Simulation summary

gaseous CoI⁺, quartet, cation of: cobalt monoiodide by ωB97X-D3(BJ) => vibrational zero-point energy 0.019 eV, vibrational wavenumber in the harmonic approximation 301 cm^-1
gaseous WO2Br2⁺, doublet, cation of: dibromodioxotungsten by ωB97X-D3(BJ) => vibrational zero-point energy 0.198 eV, lowest normal-mode frequency (harmonic) 85 cm^-1, maximum harmonic wavenumber ν̃_max 1047 cm^-1
gaseous OsO2F2⁻, doublet, anion of: difluorodioxoosmium by ωB97X-D3(BJ) => vibrational zero-point energy 0.260 eV, lowest normal-mode frequency (harmonic) 64 cm^-1, maximum harmonic wavenumber ν̃_max 1041 cm^-1
gaseous LuH, name: lutetium monohydride by ωB97X-D3(BJ) => vibrational zero-point energy 0.094 eV, vibrational wavenumber in the harmonic approximation 1523 cm^-1
gaseous ZnCl2(PMe3)⁻, doublet, anion of: dichloro(trimethylphosphine)zinc by ωB97X-D3(BJ) => vibrational zero-point energy 3.169 eV
gaseous AlMe(OH), name: hydroxo(methyl)aluminium by ωB97X-D3(BJ) => vibrational zero-point energy 1.322 eV, lowest normal-mode frequency (harmonic) 40 cm^-1, maximum harmonic wavenumber ν̃_max 3959 cm^-1
gaseous IrS3⁺, singlet, rearranged, cation of: iridium trisulfide by ωB97X-D3(BJ) (remark: lacks the spin-orbit correction) => vibrational zero-point energy 0.127 eV
gaseous Ru(C2H4)(CO)3⁺, doublet, cation of: tricarbonyl(ethylene)ruthenium by ωB97X-D3(BJ) => vibrational zero-point energy 2.163 eV
gaseous Rh(allyl)3⁻, doublet, rearranged, anion of: tris(allyl)rhodium by ωB97X-D3(BJ) => vibrational zero-point energy 5.689 eV
gaseous Al(CH2Ph)Cl2⁻, doublet, anion of: (benzyl)dichloroaluminium by ωB97X-D3(BJ) => vibrational zero-point energy 3.292 eV
gaseous In(NHMe)3, name: tris(methylamido)indium by ωB97X-D3(BJ) => vibrational zero-point energy 4.369 eV
gaseous PI3⁺, doublet, cation of: phosphorus triiodide by ωB97X-D3(BJ) => vibrational zero-point energy 0.093 eV
gaseous Pt(MeCp)Me, name: methyl(methylcyclopentadienyl)platinum by ωB97X-D3(BJ) (remark: a ground state's spin is unsure) => vibrational zero-point energy 4.014 eV
gaseous P(SH)⁻, doublet, anion of: (sulfanyl)phosphorus by ωB97X-D3(BJ) => vibrational zero-point energy 0.239 eV
gaseous SnF3Br, name: bromotrifluorotin by ωB97X-D3(BJ) => vibrational zero-point energy 0.191 eV, lowest normal-mode frequency (harmonic) 112 cm^-1, maximum harmonic wavenumber ν̃_max 678 cm^-1
gaseous ZrF3⁻, singlet, anion of: zirconium trifluoride by ωB97X-D3(BJ) => vibrational zero-point energy 0.131 eV